When CdPb3Zn2O6 (space group Cmm2) is calculated with vdW-DF-cx (remark: doubtful: it includes the strain energy of another functional's geometry), the formation energy per atom is -1.07 eV per atom.
We ran MACE-MPA-0 (machine-learned potential) on ScInB2N4 (space group I-42m) (on the lattice of InGaB2N4) and found that its bulk modulus B0 is 258 GPa.
We ran vdW-DF3-opt1 on dilithium disulfide (space group P63/mmc) (+4.5% biaxial strain in the (0001) plane) (remark: doubtful) and found that its harmonic average of the effective mass of holes over crystal directions is 0.881 m₀.
When cubic rubidium trifluorocadmate is calculated with PBEsol, the strong-absorption edge at α = 10 × 10⁴ cm⁻¹ is 5.172 eV, the spectral reflectance at 589 nm is 5.243 %, the real part of the complex refractive index at 589 nm is 1.594, the Im(ñ) at 589 nm is 0.000, the real part of the complex refractive index at 193 nm is 1.769 and the Im(ñ) at 193 nm is 0.511.
We ran LDA on Ni2YbAs2 (space group I4/mmm) (+2% biaxial strain in the (100) plane) and found that its electronic density of states near the Fermi level (within about 0.2 eV) is 0.535 states/eV per atom.
When SnAuSb (space group P3m1) is calculated with PBEsol, the formation energy per atom is -0.12 eV per atom.
When ZnSc2CSn (space group P4/mmm) is calculated with HSE06, the calculated band gap Eg is 0.00 eV.
When HfMg2GeO6 (space group R3) (R3 order with 23% unlike pairs) is calculated with PBEsol, the V/N is 10.5 Å³/atom.
We ran LDA on ordered Ta0.5Nb0.5As (space group Imm2) (+2.4% biaxial strain in the (001) plane) (remark: without LO-TO splitting) and found that its highest-frequency Γ mode without LO–TO splitting is 263 cm⁻¹.
When Cu3Zr5 (space group P4/mmm) (+1.5% biaxial strain in the (001) plane, other dimensions held) is calculated with PBEsol, the spectral reflectance at 589 nm is 57.70 %, the real part of the complex refractive index at 589 nm is 3.137, the Im(ñ) at 589 nm is 3.542, the real part of the complex refractive index at 193 nm is 1.256 and the Im(ñ) at 193 nm is 2.041.
When Al4La3Ge2 (space group C2/m) is calculated with PBEsol, the formation energy per atom is -0.64 eV per atom.
We ran rSCAN on ZrHf2Pb2O8 (space group C2/m) and found that its V/N is 15.8 Å³/atom.
We ran r2SCAN on Nb3Ta4 (space group P6/mmm) and found that its formation energy per atom is 0.13 eV per atom.
When AlAg2Ti (space group Fm-3m) is calculated with HSE06, the electronic density of states near the Fermi level (within about 0.2 eV) is 0.410 states/eV per atom, the ⟨vF⟩ is 5.385 10⁵ m/s, the Voigt–Reuss–Hill shear modulus is 32.26 GPa, the aggregate Young's modulus Y (VRH) is 89.00 GPa, the elastic stiffness coefficient c11 is 132.2 GPa and the elastic stiffness coefficient c12 is 118.5 GPa.
We ran rVV10 on C3H6N8 (space group P-1) (at 1 GPa) (remark: doubtful) and found that its harmonic average of the effective mass of holes over crystal directions is 2.708 m₀.
We ran HSE06+D3(BJ) on C12H12S4 (space group P21/c) (at 2 GPa) and found that its calculated band gap Eg is 2.14 eV.
When Pb3SSeTe (space group P3m1) is calculated with MACE-MPA-0 (machine-learned potential) (remark: without LO-TO splitting), the highest-frequency Γ mode without LO–TO splitting is 214 cm⁻¹.
When Ba2TlNbO6 (space group R-3) (-0.8% uniaxial strain along [0001]) is calculated with LDA, the calculated band gap Eg is 2.23 eV.
We ran SevenNet-l3i5 (machine-learned potential) on scandium orthoniobate (space group Cmmm) and found that its formation energy per atom is -2.96 eV per atom.
We ran PBEsol on HgCdSTe (space group P3m1) (+1.5% biaxial strain in the (11-20) plane, other dimensions held) (remark: without LO-TO splitting) and found that its highest-frequency Γ mode without LO–TO splitting is 229 cm⁻¹.
We ran PBEsol on Mo4Ti (space group C2/m) and found that its electronic density of states near the Fermi level (within about 0.2 eV) is 0.604 states/eV per atom.
When Au2Sr2PAs (space group P-6m2) (+2.4% uniaxial strain along [11-20]) is calculated with WC, the V/N is 23.8 Å³/atom.
When InLu3Mg2 (space group Cmmm) is calculated with PBEsol, the mass density is 7.803 g/cm³, the average nearest-neighbor distance ⟨dNN⟩ is 3.144 Å, the unit cell dimension a is 5.130 Å, the lattice parameter b is 15.49 Å, the c-axis lattice parameter is 3.687 Å and the average distance from the Lu site to its first coordination shell is 3.263 Å.
We ran r2SCAN on ZrTaSr2O6 (space group R-3) and found that its mass density is 6.674 g/cm³, its average nearest-neighbor distance ⟨dNN⟩ is 2.138 Å, its unit cell dimension a is 5.779 Å and its average Sr-site bond length (6 nearest neighbors) is 2.736 Å.